First-principles data

ordered K₀.₅Na₀.₅AgTe [P3̄m1] by GGA-PBEsol => bulk modulus B_0 27 GPa
Cu1 Ru2 Sc3 [Cmmm] by PET-OMat-S (machine-learned potential) => bulk modulus B_0 118 GPa
Al1 B1 Ga1 N3 [Imm2] by GGA-PBEsol => bulk modulus B_0 238 GPa
Rb2Na2ZrS3Se [P1] by GGA-PBEsol => bulk modulus B_0 12 GPa
Co3 Fe3 Si3 Ta2 Ti1 [Imm2] by GGA-PBEsol => bulk modulus B_0 247 GPa
Cu1 Ga1 La1 Sc1 [F4̄3m] by GGA-PBEsol => bulk modulus B_0 71 GPa
ordered W₀.₆Mo₀.₄C [P6̄m2] by SevenNet-0 (machine-learned potential) => bulk modulus B_0 380 GPa
In2Ga2AlP5 [I-4m2] by GGA-PBEsol => bulk modulus B_0 77 GPa
Zn2PtAg [P4/mmm] by PET-MAD-S 1.6 (machine-learned potential) => bulk modulus B_0 111 GPa
Al2 In1 P3 [Pmn2₁] by r²SCAN => bulk modulus B_0 83 GPa
Ag1 Pd2 Pt5 [Amm2] by r²SCAN => bulk modulus B_0 219 GPa
ordered SnS₀.₄Se₀.₂Te₀.₄ [C2/m] by MACE-MPA-0 (machine-learned potential) => bulk modulus B_0 45 GPa
BaPtAuIn [R3m] by GGA-PBEsol => bulk modulus B_0 60 GPa
Al2 B2 Ga1 Sb5 [Imm2] by GGA-PBEsol => bulk modulus B_0 67 GPa
Na5H4Cl [Immm] by HSE => bulk modulus B_0 24 GPa
KBa2TaO5 [Immm] by MACE-MPA-0 (machine-learned potential) => bulk modulus B_0 74 GPa